{"formula": "NiTeO₃", "sg": "#173", "xc": "r2SCANh", "ΔH_f [eV/atom]": -1.2}
{"formula": "Tl₃NbO₄", "sg": "#31", "xc": "HSE06 hybrid DFT", "ΔH_f [eV/atom]": -1.5}
{"formula": "Cu₁₆Cd₈Sn₇MoTe₂₄Se₈", "sg": "#8", "xc": "r2SCAN+rVV10", "ΔH_f [eV/atom]": -0.3}
{"formula": "Sc₁₁V₈C₁₉", "sg": "#160", "xc": "r2SCAN meta-GGA", "ΔH_f [eV/atom]": -0.5}
{"formula": "YNbN₂", "sg": "#62", "xc": "r2SCAN meta-GGA", "ΔH_f [eV/atom]": -1.6}
{"formula": "Na₃LiDy₄Pd₂₄O₃₂", "sg": "#44", "xc": "r2SCAN meta-GGA", "ΔH_f [eV/atom]": -1.3}
{"formula": "MnBrCl", "sg": "#59", "xc": "r2SCAN+rVV10", "ΔH_f [eV/atom]": -1.4}
{"formula": "LaYCu₄", "sg": "#12", "xc": "r2SCAN meta-GGA", "ΔH_f [eV/atom]": -0.2}
{"formula": "LiVO₃", "sg": "#15", "xc": "r2SCAN+U", "ΔH_f [eV/atom]": -2.4}
{"formula": "Cu₂InAlSeS₃", "sg": "#1", "xc": "r2SCAN+rVV10", "ΔH_f [eV/atom]": -0.8}
{"formula": "Cu₂InO₄", "sg": "#88", "xc": "r2SCAN+U+rVV10", "ΔH_f [eV/atom]": -1.1}
{"formula": "Ca₂OSe", "sg": "#47", "xc": "r2SCAN meta-GGA", "ΔH_f [eV/atom]": -2.7}
{"formula": "AcSb₂", "sg": "#129", "case": "treated as non-magnetic", "xc": "r2SCAN meta-GGA", "ΔH_f [eV/atom]": -0.8}
{"formula": "CuV₃O₉", "sg": "#188", "xc": "r2SCAN meta-GGA", "ΔH_f [eV/atom]": -2.0}
{"formula": "KLa4In2N3", "sg": "P21/m", "xc": "r2SCAN meta-GGA", "ΔH_f [eV/atom]": -1.0}
{"formula": "Li₃₂ScHf₁₅N₃₁", "sg": "#8", "xc": "r2SCAN meta-GGA", "ΔH_f [eV/atom]": -1.3}
{"formula": "Th₃Te", "sg": "#57", "xc": "r2SCAN meta-GGA", "ΔH_f [eV/atom]": -0.5}
{"formula": "Ruddlesden-Popper Sr2SnO4", "sg": "I4/mmm", "xc": "r2SCAN meta-GGA", "ΔH_f [eV/atom]": -2.6}
{"formula": "UZnAsN", "sg": "#166", "xc": "r2SCAN meta-GGA", "ΔH_f [eV/atom]": -1.1}
{"formula": "K₂CaSnCl₆", "sg": "#14", "xc": "r2SCAN+rVV10", "ΔH_f [eV/atom]": -2.1}
{"formula": "InHf₃S₆", "sg": "#148", "xc": "r2SCAN+rVV10", "ΔH_f [eV/atom]": -1.6}
{"formula": "YCuO₃", "sg": "#57", "case": "treated as non-magnetic", "xc": "r2SCAN meta-GGA", "ΔH_f [eV/atom]": -2.3}
{"formula": "Ni3Pt5", "sg": "P-1", "xc": "r2SCAN meta-GGA", "ΔH_f [eV/atom]": -0.1}
{"formula": "CsY₄SnS₄", "sg": "#166", "xc": "r2SCAN meta-GGA", "ΔH_f [eV/atom]": -1.9}